Ga2Mg5Ba in Immm, orthorhombic by r²SCAN => bulk modulus K 39 GPa
CdCu2GeTe2S2 in C2, monoclinic by r²SCAN => bulk modulus K 62 GPa
Sn3AgLa3 in C2/m, monoclinic by r²SCAN => bulk modulus K 60 GPa
VCa2O4 in I4/mmm, tetragonal by r2SCAN+U => bulk modulus K 150 GPa
CuNi2Ti in Pmmn, orthorhombic by r²SCAN => bulk modulus K 194 GPa
Al3LiAs2Te2 in P-4m2, tetragonal by r²SCAN => bulk modulus K 47 GPa
Sr2Ca(PO4)2 in R-3m by r²SCAN => bulk modulus K 101 GPa
Pd5Rh in P-3m1, trigonal by r2SCAN+rVV10 => bulk modulus K 195 GPa
ScNi2SbO6 in R3, rhombohedral by r2SCAN+U+rVV10 => bulk modulus K 196 GPa
Zr2BiO2 in I4/mmm, tetragonal by r2SCAN+rVV10 => bulk modulus K 147 GPa
K4BaI6 in R-3c by r2SCAN+rVV10 => bulk modulus K 12 GPa
ZrTe3 in P2_1/m, monoclinic by r2SCAN+D4 => bulk modulus K 30 GPa